{"compound": "Al₂ZnMo", "space_group": "I4/mmm, tetragonal", "method": "DFT-PBEsol", "calculated band gap [eV]": 0.00}
{"compound": "AlB2N3", "space_group": "I-4m2", "method": "RS-DDH", "calculated band gap [eV]": 5.00}
{"compound": "chalcopyrite GaAgS₂", "space_group": "I-42d, tetragonal", "system": "uniaxially strained by -1.5% along [001]", "method": "DFT (r2SCAN)", "calculated band gap [eV]": 1.60, "experimental value": "unstrained GaAgS2 (chalcopyrite, I-42d): band gap = 2.69 eV (300 K, direct)"}
{"compound": "NbInO₄", "space_group": "P2/c, monoclinic", "method": "evGW0@r²SCAN", "calculated band gap [eV]": 5.10}
{"compound": "NbGe", "space_group": "P6₃/mmc, hexagonal", "method": "HISS+SOC", "calculated band gap [eV]": 0.00}
{"compound": "ZnHg₅Se₂Te₄", "space_group": "P3m1, trigonal", "method": "DFT (LDA)", "calculated band gap [eV]": 0.00}
{"compound": "TiCaF₆", "space_group": "Fm-3m, cubic", "method": "HSEsol", "calculated band gap [eV]": 7.23}
{"compound": "FeTi₅", "space_group": "P4/mmm, tetragonal", "method": "PBEsol+DMFT", "calculated band gap [eV]": 0.00}
{"compound": "Bi₃Cd₄Cs", "space_group": "P4/mmm, tetragonal", "method": "r²SCAN+SOC", "calculated band gap [eV]": 0.00}
{"compound": "Ga4AlP3Sb2", "space_group": "R3m", "method": "DFT-PBEsol", "calculated band gap [eV]": 0.00}
{"compound": "SnY₂CaO₆", "space_group": "R3, rhombohedral", "system": "+3% (10-10) biaxial strain", "method": "GW (G₀W₀@PBE)", "calculated band gap [eV]": 4.98}
{"compound": "HgAg₂SiS₃Te", "space_group": "Cm, monoclinic", "method": "DD-RSH-CAM", "calculated band gap [eV]": 1.35}
{"compound": "ordered LaHf₀.₅Zr₀.₅Ge", "space_group": "C2/m, monoclinic", "method": "DFT-PBEsol", "calculated band gap [eV]": 0.00}
{"compound": "AgCuAsO4", "space_group": "I-4", "method": "hybrid DFT (HSE06)", "remark": "doubtful: it relaxed to a cell whose proportions differ from the given one's by over 8%", "calculated band gap [eV]": 2.75}
{"compound": "InRb₂CsBr₄", "space_group": "P2/m, monoclinic", "system": "uniaxially strained by +1.2% along [010]", "method": "TASK", "calculated band gap [eV]": 4.92}
{"compound": "Sn₃Ni₂", "space_group": "P6₃/mmc, hexagonal", "method": "hybrid DFT (HSE06)", "calculated band gap [eV]": 0.00}